am-InGaZnO4, Zn atom (neighbours O at 2.02 and 2.09 Å; H at 1.63 and 1.70 Å; nearest metal Ga at 3.08 Å; 1.54 Å from the defect) at an O vacancy holding two H (charge 0; as two H on metals; the missing O was bonded to 1 Ga and 2 Zn; nearest metals Zn at 1.5 Å, Zn at 2.7 Å, Zn at 2.8 Å, Zn at 3.5 Å and Ga at 3.5 Å)
functional: r2SCAN ΔSCF
remark: not checked against measurements; a learned potential made the glass; the structure isn't a minimum in HSE06; includes a lasting rearrangement of the glass
core-level Zn 2p binding-energy shift (relative to its element's mean in the defect-free film): 0.48 eV